Calculated properties

We ran MACE-MPA-0 (machine-learned potential) on LiNO3 in R-3c and found that its E_f is -1.14 eV atom⁻¹. Experiment gives it a formation enthalpy of -483.1 kJ/mol (298 K).
When Zr2NbN3 in P-3m1 is calculated with optB88-vdW (remark: doubtful: it includes the strain energy of another functional's geometry), the E_f is -1.71 eV atom⁻¹.
When Ti2RuFeO6 in R3 is calculated with DFT-PBE, the E_f is -2.06 eV atom⁻¹.
When Hf3Nb3Al6C10 in P-3m1 is calculated with AM05 (remark: doubtful: it includes the strain energy of another functional's geometry), the E_f is -0.44 eV atom⁻¹.
We ran DFT-PBEsol on NaSbO3 in P4/mbm and found that its E_f is -1.63 eV atom⁻¹.
When SnPt3S4 in Pmmm is calculated with MS2 (remark: doubtful: it includes the strain energy of another functional's geometry), the E_f is -0.24 eV atom⁻¹.
When the cesium copper sulfide Cs3CuS in P63/mmc is calculated with DFT-r2SCAN, the E_f is -0.40 eV atom⁻¹.
We ran PET-OMat-S (machine-learned potential) on La2InAl2Sb in Imm2 and found that its E_f is -0.55 eV atom⁻¹.
When the palladium nickel germanide PdNiGe2 in P21/m is calculated with DFT-r2SCAN (remark: doubtful: it includes the strain energy of another functional's geometry), the E_f is -0.34 eV atom⁻¹.
We ran DFT (LDA) on the lithium lead tantalum oxide Li2PbTa2O7 in I4/mmm (remark: doubtful: it includes the strain energy of another functional's geometry) and found that its E_f is -2.75 eV atom⁻¹.
When the zirconium nickel zinc germanide Zr2Ni2ZnGe in Amm2 is calculated with MACE-MPA-0 (machine-learned potential), the E_f is -0.47 eV atom⁻¹.
When huntite-type YGa3B4O12 in R32 is calculated with DFT-PBEsol, the E_f is -2.46 eV atom⁻¹.
When ordered K0.5Li0.5TaO3 in R3 is calculated with DFT (LDA) (remark: doubtful: it includes the strain energy of another functional's geometry), the E_f is -2.98 eV atom⁻¹.
We ran DFT (LDA) on Ge2Ga2Se5 in P-3m1 (remark: doubtful: it includes the strain energy of another functional's geometry) and found that its E_f is -0.34 eV atom⁻¹.
We ran DFT-PBE on a nanosheet of MoSeTe and found that its E_f is -0.47 eV atom⁻¹.
We ran DFT-r2SCAN on Au2CuIn intermetallic in P3m1 (remark: doubtful: it includes the strain energy of another functional's geometry) and found that its E_f is 0.07 eV atom⁻¹.